Calculated properties

elementary step cyclo[CCHCHCHCHCH]* + O* -> cyclo[CCCHCHCHCH]* + OH* on the Ru(0001) surface; r2SCAN+rVV10//rev-vdW-DF2 (remark: the same calculation in rev-vdW-DF2 missed its lab check); activation barrier from the separately adsorbed reactants 1.90 eV
sublimation 1/2 Al2(NEt2)2H4(s) → AlC4H12N(g), crystalline molecular solid, P21/c symmetry, primitive-cell Z = 2; r2SCAN+rVV10//rev-vdW-DF2 (remark: the same calculation in rev-vdW-DF2 missed its lab check on differences between like compounds); static sublimation energy (no vibrations) 172.0 kJ/mol; sublimation enthalpy at 298 K 165.8 kJ/mol
SiO₂(101) (α-cristobalite, 4.9 single silanols/nm²), band of the bend of OH bonded to Si (the lower in wavenumber of 2 such; one mode per cell) at the reacting site before the step O-Hf(C5H5)(NMe2)2* → O-HfH(C5H5)(NMe2)* + MeN=CH2 (earlier: HfCp(NMe2)3 binds at O-H and loses NMe2 as HNMe2), 1.6 nm² supercell; PBEsol (remark: such values missed their lab check in r2SCAN+rVV10); harmonic wavenumber 1095 cm-1
InGaZnO₄ (amorphous, low density, 4.75 g/cm³), O atom (bonded to 2 In and 1 Ga; 2.90 Å from the defect) at an O vacancy holding one H (charge -1; as H on metal; the missing O was bonded to 2 In and 1 Ga; nearest metals Ga at 1.8 Å, In at 2.2 Å, Zn at 2.7 Å, Ga at 3.0 Å and In at 3.2 Å); r2SCAN (remark: such values missed their lab check; a learned potential made the glass; it may ionize in a larger cell; metals trap two of the electrons, and in HSE06 such forms are almost never as stable as charge +1; the sign means little, as η is near 1); quadrupole coupling C_Q of ¹⁷O 4.64 MHz; field-gradient asymmetry η 0.90
first intermediate in silicon nitride wet etching, modeled as aqueous Si-N hydrolysis of the SiF₃-N(SiH₃)₂ cluster with assistance from NH₃, 3 further explicit waters, etchant at 1 mol/L, associative path; at this point: adduct; ωB97M-V/SMD//B3LYP-D4; Si-N Wiberg bond order (bond to the leaving group) 0.74; intrinsic atomic orbital charge on the central Si 1.98 e; intrinsic atomic orbital charge on the leaving N -1.33 e; Si-O Wiberg bond order (new bond) 0.57
gas-phase reaction MoCl5 + B(OH)(OSiH3)2 → Mo(OB(OSiH3)2)Cl4 + HCl, second reactant: a molecular model of boron's hydroxyl; surface modeled: silica; ωB97X-D3(BJ); reaction entropy at 298 K and 1 bar -37.2 J/(mol K); zero-point contribution to the reaction enthalpy -11.7 kJ/mol
transition state 1 in the aqueous-phase In–Sb scission of the InSb model cluster In(OH)₂(H₂O)-SbH₂ by HBr, 3 further explicit waters, etchant at 1 mol/L, its parts already together, direct path with no adduct; at this point: H transfer; ωB97M-V/SMD//B3LYP-D4; In-Sb Wiberg bond order (bond to the leaving group) 0.87; intrinsic atomic orbital charge on the central In 1.33 e; intrinsic atomic orbital charge on the leaving Sb 0.40 e
(Y,Gd):HfO₂, tetragonal P42/nmc, 3.12% Y plus 3.12% Gd cation-site substitution with compensating vacancies on 1.56% of O sites, fully relaxed, single Hf₃₀YGdO₆₃ SQS; r2SCAN+rVV10 (remark: this method missed its lab check; functionals disagree widely); mean static permittivity (at fixed strain) 63.1; lowest principal static permittivity (at fixed strain) 20.2; middle principal static permittivity (at fixed strain) 74.3; highest principal static permittivity (at fixed strain) 94.9
ZB ZnO containing 16.7% sodium and 16.7% aluminum (cation basis), fully relaxed, single Zn₃₂Na₈Al₈O₄₈ SQS; r2SCAN+rVV10; effective coordination number of Zn 3.8; mean bond length of Zn 1.960 Å; effective coordination number of Al 4.0; mean bond length of Al 1.785 Å; effective coordination number of Na 3.9; mean bond length of Na 2.181 Å
a free-standing (111) film of 5 cation layers cut from cubic P-43m HfO2, with 1 HF taken up on each face per 44 Å² cell; r2SCAN+rVV10 (remark: not checked against measurements; the film left that phase as it relaxed, and what it became depends on the search); effective coordination number in cation layer 1 (counted from the surface, mean of both faces) 6.0; effective coordination number in cation layer 2 (counted from the surface, mean of both faces) 6.9; effective coordination number in cation layer 3 (counted from the surface, mean of both faces) 6.9
amorphous In-Zn oxide (In:Zn = 1:5), Zn atom (bonded to 4 O; 2.51 Å from the defect) at an O vacancy holding two H (charge 0; as two H on metals; the missing O was bonded to 3 In; nearest metals In at 2.0 Å, In at 2.3 Å, In at 2.8 Å, Zn at 3.5 Å and Zn at 3.6 Å); LAK on r2SCAN geometries (remark: such values missed their lab check; a learned potential made the glass); quadrupole coupling C_Q of ⁶⁷Zn 15.7 MHz
monoclinic ZrO₂ (P2₁/c), Nᵢ center, charge +3, atom: O with 1 N at 1.27 Å and 3 Zr at 2.31 to 2.62 Å, 1.3 Å from the defect; r2SCAN; Bader charge of O (ground state) -0.73 e
calcium- and titanium-codoped wurtzite GaN, with 4.17% and 4.17% of cation sites occupied, respectively, stress-free, single Ga₄₄Ca₂Ti₂N₄₈ special quasirandom structure, collective polarization reversal through the hexagonal-BN-like intermediate; PBEsol (remark: the same calculation in r2SCAN+rVV10 missed its lab check; real films switch at far lower fields); intrinsic coercive field from the path's steepest slope (forward) 35.7 MV/cm; intrinsic coercive field from the path's steepest slope (backward) 35.3 MV/cm
Si(110), with one H on each top Si atom, reaction Si-H* + SiCl4 → Si-Cl* + SiHCl3, 1.25 nm² cell, gas at 10 Pa; transition-state theory on HSE06-D3(BJ)//r2SCAN+rVV10 (remark: not checked against measurements); log10 of the rate constant of desorption of the gaseous product in s⁻¹ (250 °C) 13.0
reaction of CH₃C(O)OOH with GeHF(SiH₃)₂ in water to give CH₃COOH and GeHF(SiH₃)(OSiH₃), solutes in molecular (undissociated) form, 1 M in pure water, implicit solvation only; LC-ωPBE-D3(BJ)/SMD//B3LYP-D4 (remark: checked against only a few measurements); Gibbs energy of reaction at 25 °C -442.3 kJ/mol
AlN(0001) with 3/4 ML NH₂ and 1/4 ML NH₃ on the top-layer Al atoms, reaction N-H* + HfCp2Cl2 → N-Hf(C5H5)2Cl* + HCl (HfCp2Cl2 = dichlorobis(cyclopentadienyl)hafnium), 1.00 nm² surface unit cell; r2SCAN+rVV10 (remark: the polar slab has an unscreened field); Bader charge of the reacting H atom at the transition state 0.47 e; Bader charge of the reacting Hf atom at the transition state 2.31 e; Bader charge of the reacting Cl atom at the transition state -0.69 e